## Rb₂K₂AuBr₂Cl in P2/m, monoclinic, biaxially strained by +3.6% in the (001) plane
hybrid DFT (HSE06) results
lattice constant a: 8.634 Å
lattice constant b: 4.954 Å
lattice constant c: 8.125 Å
density: 3.283 g/cm³
mean distance to the nearest neighbour: 3.408 Å
shortest distance from K to its first shell of neighbours: 3.391 Å